DFT results

Compound  Space group  Method  Result
monoclinic TlNbOBr4  C2  vdW-DF3-opt2  ΔEf -1.30 eV per atom
BaCr2Cl6  Cmcm  GGA-PBE  D_calc 3.20 g/cm3; ΔE vs. competing phases 88 meV atom⁻¹; cohesive energy 3.57 eV per atom; density of states at the Fermi level 0.22 per eV per atom
tetragonal LaAu2ZnGe  I4mm  r²SCAN  G-modulus 31.5 GPa; Young modulus 85 GPa
vacancy-ordered double perovskite cesium hexachlorostannate  -  r²SCAN+rVV10  D_calc 3.65 g/cm3; ΔE vs. competing phases -95 meV atom⁻¹; cohesive energy 3.32 eV per atom
K3Au5  P-6m2  r²SCAN  D_calc 8.98 g/cm3; ΔE vs. competing phases 47 meV atom⁻¹; cohesive energy 2.77 eV per atom; density of states at the Fermi level 0.35 per eV per atom
hexagonal RhTeCl  P63mc  r²SCAN+rVV10  D_calc 6.34 g/cm3; ΔE vs. competing phases -38 meV atom⁻¹; cohesive energy 3.92 eV per atom
rhombohedral Ga2SeS2  R3m  r²SCAN+rVV10  magnetic moment per atom 0.00 μB/atom
rhombohedral aluminum tungstate (Al2W3O12)  R3  r²SCAN  ΔEf -2.56 eV per atom
tetragonal NaMg2AlTe4  I-4  HSEsol  computed direct gap Eg^dir 2.71 eV; bandgap calculated with spin–orbit coupling (SOC) 2.45 eV; D_calc 3.78 g/cm3; ΔE vs. competing phases 47 meV atom⁻¹
Mn(HF2)2  Fddd  r²SCAN+U+rVV10  computed band gap 5.26 eV
tetragonal PbTcO4  I41/a  r²SCAN  magnetic moment per atom 0.00 μB/atom
monoclinic Re3S2I2Br3  C2/m  GGA-PBE  ΔEf -0.46 eV per atom